{"compound": "TiNbAlC", "space_group": "P-3m1, trigonal", "method": "DFT-r2SCAN", "ε2^inter(3 eV)": 15, "ε2^inter(5 eV)": 14}
{"compound": "K2Au", "space_group": "I4/mcm, tetragonal", "method": "DFT-r2SCAN", "unscreened plasma energy of the conduction electrons [eV]": 2.64, "smallest principal Drude plasma energy ħω_p [eV]": 2.29, "energy of the lowest plasmon mode [eV]": 1.39, "optical transparency window width ΔE above the plasmon [eV]": 0.53, "αs (opaque sample) [%]": 59, "VLT (10 nm film) [%]": 73}
{"compound": "Mg2AgGa", "space_group": "P4/mmm, tetragonal", "method": "DFT-r2SCAN", "unscreened plasma energy of the conduction electrons [eV]": 8.22, "energy of the lowest plasmon mode [eV]": 11.60, "Q_LSP (−ε′/ε″) at 633 nm": 2.1, "αs (opaque sample) [%]": 17, "VLT (10 nm film) [%]": 28, "energy width ΔE of the hyperbolic window [eV]": 0.00}
{"compound": "CaCuSn", "space_group": "Imm2, orthorhombic", "method": "DFT-r2SCAN", "number of electrons in occupied 3d states per Cu atom": 9.8, "copper 3d band centre (filled states only, Fermi level at zero) [eV]": -2.97, "number of electrons in occupied 5s states per Sn atom": 1.6, "tin 5s band centre (filled states only, Fermi level at zero) [eV]": -7.47, "number of electrons in occupied 5p states per Sn atom": 3.8, "tin 5p band centre (filled states only, Fermi level at zero) [eV]": -2.27}
{"compound": "Na2SrUBr8", "space_group": "P2/m, monoclinic", "method": "r2SCAN+U", "effective density of states in the valence band at room temperature [cm^-3]": 2.1e+20, "spacing between the uppermost valence band and the next one of like spin [eV]": 0.00, "splitting between the highest spin-up and highest spin-down valence states [eV]": 0.06}
{"compound": "Cs2NaRhH6", "space_group": "P-3m1, trigonal", "method": "DFT-r2SCAN", "DOS effective mass md* of the conduction band [mₑ]": 1.9, "effective density of states in the conduction band at room temperature [cm^-3]": 6.7e+19, "CB1–CB2 separation [eV]": 0.80, "mh* [mₑ]": 30, "density of states effective mass of holes [mₑ]": 35, "effective density of states in the valence band at room temperature [cm^-3]": 5.1e+21}
{"compound": "Co2GaAl", "space_group": "P4/mmm", "method": "DFT-r2SCAN", "ε2^inter(3 eV)": 10, "ε2^inter(5 eV)": 10}
{"compound": "Ra5Al5Pb", "space_group": "P-6m2, hexagonal", "method": "DFT-r2SCAN", "free-carrier plasma frequency [eV]": 1.84, "rms electron group velocity at EF [×10⁵ m/s]": 3.66, "λ × ρ0 [×10⁻¹⁶ Ω m²]": 58.0, "lowest free-carrier plasma energy [eV]": 1.52, "ħω_p (max) [eV]": 2.34, "ρ × λ (best axis) [×10⁻¹⁶ Ω m²]": 39.8}